{"compound": "organosilica glass (SiCOH) with Si:CH3 = 3:2 (model composition Si27C18O45H54)", "system": "reaction Si-CH3 + NH3 → Si-NH2 + CH4 of one molecule with one Si-CH3 bond, at one 1.84 Å bond picked as typical, with the attacked Si bonded to 3 O and 1 C, and the leaving C to 3 H and 1 Si at angles of 109°, 110° and 113° to the bond, before the molecule comes", "method": "r²SCAN+rVV10", "remark": "the glass is a bond-switching model", "Bader charge on Si at the site of attack [e]": 3.16, "net Bader charge on the departing C [e]": -0.80}